First-principles data

GFN1-xTB (tight binding) predicts that Ge13 Sn1 in I4̄m2 has a D(E) averaged from about 0.4 eV below to about 0.4 eV above EF of 0.082 states/eV per atom.